Computed values

Ni2 O4 Ti1 (Fd-3m) by PBE → average electron effective mass 2.60 m_0
Al4 N3 P1 (P-6m2) by PBE+D3(BJ) → average electron effective mass 0.20 m_0
Ba2 O6 Ti1 Zr1 (P4/mmm), +1.5% biaxial strain in the (110) plane by PBE → average electron effective mass 0.67 m_0
CSi3O8 (P3) by revPBE → average electron effective mass 0.58 m_0